Relaxed structures from a DFT study of Hf on Si's site at the Lomer edge dislocation in Si (Fd-3m)

They can include metastable forms and reference structures, such as a clean host or a free molecule. Learned potentials proposed many of the starting structures, and made any amorphous part.

The defect in the dipole's cell (HfSi559, charge +2), relaxed in r2SCAN:
560
Lattice="19.118 -19.3038 -1.9265 19.1181 19.3038 1.9234 0 0 15.3992" pbc="T T T"
Si 19.209 -17.249 0
Si 21.219 -15.865 -0.002
Si 17.405 -15.83 0.004
Si 15.894 -11.684 -0.003
Si 19.63 -11.738 -0.002
Si 23.465 -11.736 -0.002
Si 12.126 -11.56 -0.001
Si 25.443 -10.375 0
Si 10.195 -10.293 0
Si 14.051 -10.295 -0.001
Si 17.782 -10.32 -0.003
Si 21.55 -10.344 -0.002
Si 8.27 -6.472 0
Si 12.108 -6.473 -0.001
Si 15.815 -6.309 -0.002
Si 19.518 -6.194 -0.002
Si 23.384 -6.169 -0.001
Si 27.311 -6.08 0.013
Si 31.315 -6.082 0.013
Si 10.19 -5.235 0
Si 6.489 -5.02 0.001
Si 13.892 -5.019 -0.001
Si 17.57 -4.81 -0.002
Si 21.382 -4.804 -0.002
Si 25.268 -4.737 -0.005
Si 33.356 -4.738 -0.006
Si 8.999 -1.241 0
Si 11.378 -1.242 0.001
Si 5.417 -0.762 0
Si 14.96 -0.761 -0.001
Si 1.556 -0.706 0.001
Si 18.826 -0.705 0
Si 22.695 -0.662 0
Si 35.931 -0.663 -0.002
Si 26.577 -0.495 0.015
Si 32.054 -0.495 0.014
Si 29.314 -4.72 0.06
Si 18.85 -18.593 1.922
Si 17.589 -14.48 1.927
Si 21.397 -14.496 1.923
Si 19.536 -13.103 1.925
Si 23.395 -13.136 1.924
Si 15.825 -12.997 1.922
Si 10.19 -9.014 1.924
Si 14.046 -9.012 1.923
Si 17.778 -8.984 1.922
Si 21.546 -8.954 1.923
Si 25.433 -8.951 1.931
Si 29.311 -8.93 1.922
Si 8.26 -7.745 1.925
Si 12.125 -7.746 1.925
Si 15.891 -7.621 1.924
Si 19.622 -7.561 1.923
Si 23.462 -7.571 1.924
Si 27.353 -7.508 1.936
Si 10.188 -3.991 1.925
Si 6.583 -3.719 1.926
Si 13.793 -3.719 1.924
Si 17.373 -3.455 1.922
Si 21.202 -3.433 1.922
Si 25.15 -3.342 1.92
Si 33.475 -3.344 1.92
Si 29.315 -3.098 1.895
Si 8.502 -2.473 1.925
Si 11.875 -2.473 1.926
Si 4.987 -2.093 1.925
Si 15.392 -2.091 1.924
Si 19.19 -2.047 1.924
Si 23.047 -2.016 1.922
Si 35.578 -2.018 1.92
Si 27.035 -1.883 1.907
Si 31.593 -1.883 1.905
Si 7.94 1.898 1.925
Si 12.439 1.898 1.925
Si 3.944 2.023 1.925
Si 16.438 2.022 1.926
Si 20.296 2.053 1.926
Si 24.079 2.115 1.94
Si 34.548 2.117 1.937
Si 27.629 2.469 1.918
Si 31 2.471 1.918
Si 10.189 3.114 1.925
Si 6.045 3.346 1.924
Si 14.336 3.344 1.926
Si 18.285 3.435 1.927
Si 22.105 3.472 1.933
Si 25.708 3.716 1.923
Si 32.924 3.717 1.92
Si 29.315 3.99 1.922
Si 8.255 7.482 1.925
Si 12.13 7.481 1.925
Si 16.038 7.565 1.926
Si 19.875 7.563 1.926
Si 23.61 7.619 1.925
Si 27.378 7.744 1.923
Si 10.192 8.922 1.926
Si 14.06 8.926 1.927
Si 17.953 8.956 1.926
Si 21.723 8.982 1.926
Si 25.456 9.009 1.924
Si 23.683 12.994 1.925
Si 16.121 13.132 1.925
Si 19.983 13.106 1.926
Si 18.122 14.497 1.924
Si 21.931 14.491 1.924
Si 19.202 -17.252 3.847
Si 21.214 -15.868 3.846
Si 17.392 -15.843 3.846
Si 15.893 -11.684 3.847
Si 19.631 -11.736 3.847
Si 12.125 -11.561 3.848
Si 10.195 -10.292 3.85
Si 14.05 -10.295 3.849
Si 17.781 -10.32 3.847
Si 21.55 -10.343 3.848
Si 8.269 -6.471 3.85
Si 12.109 -6.472 3.849
Si 15.818 -6.308 3.847
Si 19.524 -6.192 3.847
Si 23.392 -6.165 3.847
Si 27.347 -6.032 3.841
Si 31.277 -6.033 3.841
Si 10.19 -5.234 3.85
Si 13.894 -5.019 3.849
Si 17.575 -4.81 3.848
Si 21.391 -4.803 3.847
Si 25.284 -4.738 3.846
Si 33.34 -4.74 3.846
Si 29.313 -4.564 3.836
Si 8.999 -1.241 3.849
Si 5.412 -0.763 3.85
Si 14.964 -0.761 3.849
Si 1.545 -0.708 3.849
Si 18.836 -0.707 3.849
Si 22.715 -0.667 3.848
Si 35.91 -0.668 3.846
Si 26.66 -0.547 3.845
Si 31.969 -0.547 3.844
Si 7.543 0.549 3.849
Si 12.835 0.549 3.85
Si 3.604 0.671 3.849
Si 20.657 0.71 3.849
Si 24.527 0.767 3.849
Si 34.103 0.768 3.846
Si 28.125 1.238 3.845
Si 30.507 1.238 3.845
Si 6.17 4.742 3.85
Si 25.61 5.016 3.848
Si 33.017 5.018 3.845
Si 29.313 5.232 3.847
Si 23.684 6.305 3.85
Si 27.395 6.47 3.848
Si 31.235 6.47 3.847
Si 25.454 10.293 3.849
Si 23.612 11.682 3.85
Si 22.123 15.846 3.849
Si 18.3 15.868 3.848
Si 20.312 17.254 3.847
Si 23.464 -11.737 3.851
Si 25.441 -10.377 3.855
Si 6.487 -5.019 3.85
Si 11.378 -1.241 3.85
Si 16.778 0.67 3.85
Si 10.191 4.574 3.85
Si 14.213 4.741 3.851
Si 18.105 4.805 3.852
Si 21.916 4.82 3.856
Si 8.23 6.037 3.85
Si 12.152 6.036 3.851
Si 16.107 6.165 3.852
Si 19.969 6.198 3.853
Si 17.957 10.346 3.85
Si 21.725 10.317 3.851
Si 14.071 10.351 3.858
Si 16.041 11.731 3.851
Si 19.881 11.74 3.85
Si 12.151 11.794 3.863
Si 18.85 -18.593 5.772
Si 17.588 -14.481 5.766
Si 21.395 -14.5 5.77
Si 19.535 -13.104 5.769
Si 23.391 -13.141 5.771
Si 15.825 -12.997 5.772
Si 10.19 -9.013 5.774
Si 14.047 -9.011 5.773
Si 17.78 -8.983 5.771
Si 21.55 -8.952 5.772
Si 25.447 -8.93 5.772
Si 29.311 -8.923 5.772
Si 8.26 -7.745 5.775
Si 12.125 -7.745 5.774
Si 15.892 -7.62 5.773
Si 19.625 -7.559 5.772
Si 23.467 -7.566 5.772
Si 27.377 -7.476 5.772
Si 10.188 -3.991 5.774
Si 6.582 -3.719 5.775
Si 13.794 -3.719 5.773
Si 17.376 -3.455 5.772
Si 21.208 -3.433 5.772
Si 25.16 -3.342 5.772
Si 33.466 -3.344 5.772
Si 29.314 -3.108 5.772
Si 8.502 -2.474 5.774
Si 11.876 -2.473 5.775
Si 4.985 -2.094 5.774
Si 15.394 -2.092 5.774
Si 19.194 -2.049 5.774
Si 23.055 -2.019 5.773
Si 35.57 -2.02 5.771
Si 27.056 -1.894 5.772
Si 31.572 -1.894 5.771
Si 7.938 1.897 5.774
Si 12.441 1.897 5.774
Si 3.941 2.022 5.774
Si 16.441 2.021 5.775
Si 20.302 2.05 5.773
Si 24.102 2.095 5.773
Si 34.526 2.097 5.77
Si 27.627 2.469 5.772
Si 31.002 2.47 5.771
Si 10.189 3.113 5.774
Si 6.043 3.345 5.773
Si 14.338 3.343 5.775
Si 18.29 3.432 5.775
Si 22.119 3.458 5.775
Si 25.709 3.717 5.773
Si 32.922 3.717 5.77
Si 29.315 3.987 5.772
Si 8.256 7.484 5.775
Si 12.128 7.483 5.776
Si 16.039 7.564 5.779
Si 19.872 7.566 5.775
Si 23.612 7.618 5.774
Si 27.378 7.744 5.772
Si 10.192 8.928 5.775
Si 14.061 8.925 5.782
Si 17.952 8.958 5.776
Si 21.724 8.981 5.776
Si 25.457 9.009 5.774
Si 23.68 12.995 5.774
Si 16.113 13.136 5.773
Si 19.978 13.109 5.774
Si 18.113 14.498 5.773
Si 21.927 14.49 5.774
Si 19.208 -17.249 7.695
Si 21.218 -15.867 7.696
Si 17.405 -15.83 7.689
Si 15.893 -11.684 7.696
Si 19.629 -11.739 7.695
Si 23.463 -11.738 7.692
Si 12.125 -11.561 7.697
Si 25.441 -10.377 7.689
Si 10.195 -10.293 7.699
Si 14.051 -10.295 7.697
Si 17.781 -10.321 7.695
Si 21.549 -10.345 7.695
Si 8.269 -6.471 7.699
Si 12.108 -6.472 7.699
Si 15.818 -6.308 7.697
Si 19.524 -6.192 7.696
Si 23.392 -6.165 7.697
Si 27.347 -6.032 7.703
Si 31.277 -6.033 7.703
Si 10.19 -5.234 7.699
Si 6.487 -5.02 7.7
Si 13.894 -5.019 7.698
Si 17.575 -4.81 7.697
Si 21.391 -4.803 7.697
Si 25.284 -4.738 7.698
Si 33.34 -4.74 7.698
Si 29.313 -4.564 7.708
Si 8.998 -1.241 7.699
Si 11.378 -1.241 7.7
Si 5.412 -0.763 7.699
Si 14.964 -0.761 7.698
Si 1.545 -0.708 7.698
Si 18.837 -0.707 7.698
Si 22.715 -0.667 7.697
Si 35.91 -0.668 7.695
Si 26.66 -0.547 7.7
Si 31.969 -0.547 7.699
Si 7.543 0.549 7.699
Si 12.835 0.549 7.699
Si 3.604 0.671 7.698
Si 16.778 0.67 7.7
Si 20.657 0.71 7.699
Si 24.527 0.767 7.698
Si 34.103 0.768 7.695
Si 28.125 1.238 7.698
Si 30.507 1.238 7.698
Si 10.191 4.572 7.699
Si 6.169 4.742 7.698
Si 14.213 4.74 7.699
Si 18.108 4.801 7.699
Si 21.916 4.82 7.693
Si 25.61 5.016 7.699
Si 33.016 5.017 7.696
Si 29.313 5.232 7.696
Si 8.23 6.036 7.698
Si 12.151 6.035 7.699
Si 16.111 6.159 7.699
Si 19.97 6.197 7.697
Si 23.684 6.305 7.699
Si 27.395 6.47 7.697
Si 31.235 6.469 7.696
Si 17.954 10.348 7.7
Si 21.723 10.319 7.699
Si 25.453 10.293 7.698
Si 14.056 10.371 7.699
Si 16.037 11.735 7.699
Si 19.878 11.741 7.699
Si 23.61 11.682 7.699
Si 12.128 11.827 7.699
Si 22.12 15.846 7.699
Si 18.295 15.868 7.698
Si 20.308 17.253 7.697
Si 18.863 -18.59 9.621
Si 17.589 -14.482 9.619
Si 21.398 -14.496 9.62
Si 19.535 -13.104 9.62
Si 23.395 -13.136 9.62
Si 15.827 -12.996 9.621
Si 10.19 -9.014 9.623
Si 14.046 -9.012 9.622
Si 17.778 -8.985 9.62
Si 21.545 -8.956 9.62
Si 25.433 -8.952 9.613
Si 29.311 -8.93 9.622
Si 8.26 -7.746 9.624
Si 12.124 -7.746 9.624
Si 15.891 -7.621 9.622
Si 19.622 -7.561 9.62
Si 23.462 -7.572 9.62
Si 27.352 -7.509 9.608
Si 10.188 -3.991 9.624
Si 6.583 -3.719 9.625
Si 13.793 -3.72 9.622
Si 17.373 -3.455 9.621
Si 21.202 -3.433 9.622
Si 25.15 -3.342 9.623
Si 33.476 -3.344 9.623
Si 29.315 -3.098 9.649
Si 8.502 -2.474 9.624
Si 11.875 -2.473 9.624
Si 4.987 -2.093 9.624
Si 15.392 -2.091 9.623
Si 19.19 -2.048 9.624
Si 23.047 -2.016 9.624
Si 35.578 -2.018 9.622
Si 27.036 -1.883 9.638
Si 31.593 -1.883 9.637
Si 7.94 1.898 9.623
Si 12.439 1.897 9.624
Si 3.944 2.023 9.623
Si 16.438 2.022 9.623
Si 20.297 2.052 9.622
Si 24.079 2.115 9.607
Si 34.547 2.117 9.604
Si 27.629 2.469 9.626
Si 31 2.471 9.625
Si 10.189 3.113 9.623
Si 6.045 3.345 9.623
Si 14.336 3.343 9.624
Si 18.286 3.433 9.625
Si 22.105 3.471 9.617
Si 25.708 3.715 9.624
Si 32.923 3.716 9.621
Si 29.314 3.99 9.622
Si 8.255 7.483 9.622
Si 12.129 7.482 9.622
Si 16.039 7.564 9.62
Si 19.875 7.562 9.623
Si 23.611 7.618 9.623
Si 27.378 7.743 9.621
Si 10.192 8.927 9.622
Si 14.061 8.925 9.616
Si 17.954 8.955 9.623
Si 21.723 8.981 9.624
Si 25.456 9.009 9.623
Si 23.68 12.995 9.624
Si 16.113 13.136 9.624
Si 19.978 13.109 9.624
Si 18.113 14.498 9.624
Si 21.926 14.49 9.623
Si 19.21 -17.247 11.547
Si 21.22 -15.865 11.546
Si 17.403 -15.833 11.546
Si 15.894 -11.684 11.546
Si 19.63 -11.738 11.546
Si 23.465 -11.736 11.546
Si 12.125 -11.561 11.547
Si 25.442 -10.376 11.545
Si 10.195 -10.293 11.549
Si 14.051 -10.295 11.548
Si 17.782 -10.32 11.546
Si 21.55 -10.344 11.546
Si 8.27 -6.473 11.549
Si 12.108 -6.473 11.548
Si 15.815 -6.309 11.546
Si 19.518 -6.194 11.545
Si 23.384 -6.17 11.545
Si 27.31 -6.081 11.531
Si 31.315 -6.082 11.532
Si 10.19 -5.235 11.549
Si 6.489 -5.02 11.549
Si 13.892 -5.019 11.548
Si 17.57 -4.81 11.547
Si 21.382 -4.804 11.547
Si 25.268 -4.738 11.549
Si 29.313 -4.72 11.484
Si 33.356 -4.739 11.55
Si 8.999 -1.241 11.548
Si 11.378 -1.242 11.549
Si 5.417 -0.762 11.549
Si 14.96 -0.761 11.547
Si 1.556 -0.706 11.547
Si 18.826 -0.705 11.546
Si 22.695 -0.663 11.545
Si 35.931 -0.663 11.543
Si 26.576 -0.495 11.529
Si 32.053 -0.495 11.529
Si 12.833 0.55 11.549
Si 7.546 0.55 11.548
Si 3.61 0.672 11.548
Si 16.772 0.671 11.549
Si 20.645 0.712 11.549
Si 24.484 0.802 11.529
Si 34.147 0.802 11.527
Si 10.191 4.574 11.548
Si 6.17 4.742 11.547
Si 14.213 4.741 11.549
Si 18.105 4.805 11.548
Si 21.917 4.819 11.547
Si 25.608 5.017 11.548
Si 33.018 5.018 11.545
Si 29.313 5.235 11.546
Si 8.23 6.037 11.547
Si 12.152 6.036 11.547
Si 16.107 6.165 11.547
Si 19.97 6.197 11.549
Si 23.683 6.306 11.549
Si 27.394 6.471 11.547
Si 31.236 6.47 11.546
Si 17.958 10.345 11.548
Si 21.724 10.317 11.548
Si 25.453 10.292 11.547
Si 14.071 10.351 11.539
Si 16.041 11.73 11.546
Si 19.881 11.739 11.548
Si 23.611 11.682 11.548
Si 12.151 11.794 11.535
Si 22.123 15.846 11.548
Si 18.3 15.868 11.548
Si 20.312 17.254 11.547
Si 28.12 1.231 11.551
Si 30.513 1.231 11.55
Si 18.864 -18.589 13.473
Si 17.589 -14.482 13.473
Si 21.398 -14.496 13.472
Si 19.535 -13.104 13.472
Si 23.394 -13.136 13.472
Si 15.827 -12.996 13.472
Si 10.19 -9.014 13.473
Si 14.046 -9.012 13.472
Si 17.779 -8.984 13.471
Si 21.547 -8.954 13.471
Si 25.439 -8.945 13.472
Si 29.311 -8.936 13.472
Si 8.261 -7.746 13.474
Si 12.125 -7.746 13.474
Si 15.892 -7.621 13.473
Si 19.623 -7.56 13.472
Si 23.464 -7.57 13.472
Si 27.366 -7.504 13.472
Si 10.188 -3.992 13.474
Si 6.588 -3.721 13.475
Si 13.787 -3.721 13.473
Si 17.357 -3.457 13.471
Si 21.163 -3.437 13.471
Si 25.062 -3.338 13.472
Si 33.56 -3.337 13.471
Hf 29.311 -2.991 13.472
Si 8.504 -2.473 13.474
Si 11.873 -2.473 13.475
Si 4.996 -2.093 13.474
Si 15.382 -2.091 13.474
Si 19.167 -2.047 13.474
Si 22.993 -2.021 13.473
Si 35.631 -2.022 13.471
Si 26.846 -1.799 13.472
Si 31.776 -1.8 13.471
Si 7.94 1.898 13.473
Si 12.439 1.898 13.474
Si 3.945 2.024 13.473
Si 16.437 2.023 13.474
Si 20.295 2.054 13.473
Si 24.085 2.112 13.473
Si 34.544 2.114 13.47
Si 27.63 2.473 13.471
Si 31.001 2.474 13.471
Si 10.189 3.114 13.473
Si 6.046 3.346 13.473
Si 14.336 3.344 13.474
Si 18.284 3.436 13.475
Si 22.108 3.468 13.475
Si 25.707 3.717 13.473
Si 32.925 3.718 13.47
Si 29.316 3.993 13.471
Si 8.255 7.481 13.473
Si 12.13 7.481 13.473
Si 16.038 7.565 13.473
Si 19.874 7.563 13.474
Si 23.61 7.619 13.474
Si 27.378 7.743 13.472
Si 10.192 8.922 13.472
Si 14.06 8.926 13.471
Si 17.953 8.956 13.474
Si 21.723 8.982 13.474
Si 25.456 9.009 13.473
Si 23.682 12.994 13.473
Si 16.121 13.132 13.472
Si 19.983 13.107 13.472
Si 18.122 14.497 13.473
Si 21.931 14.49 13.473
Si 7.546 0.55 15.399
Si 12.832 0.55 15.4
Si 3.61 0.673 15.399
Si 16.772 0.672 15.4
Si 20.644 0.713 15.4
Si 24.484 0.802 15.417
Si 34.148 0.803 15.414
Si 28.12 1.231 15.391
Si 30.513 1.231 15.392
Si 10.191 4.574 15.399
Si 6.17 4.742 15.398
Si 14.213 4.74 15.4
Si 18.105 4.805 15.4
Si 21.917 4.819 15.401
Si 25.608 5.017 15.398
Si 33.018 5.018 15.395
Si 29.313 5.235 15.397
Si 8.23 6.036 15.399
Si 12.152 6.035 15.399
Si 16.107 6.165 15.4
Si 19.97 6.197 15.401
Si 23.683 6.306 15.399
Si 27.394 6.471 15.397
Si 31.236 6.47 15.397
Si 17.957 10.346 15.399
Si 21.724 10.318 15.399
Si 25.453 10.292 15.398
Si 14.066 10.357 15.399
Si 16.04 11.731 15.398
Si 19.88 11.741 15.399
Si 23.611 11.682 15.399
Si 12.139 11.799 15.398
Si 22.137 15.845 15.398
Si 18.338 15.864 15.398
Si 20.334 17.255 15.397
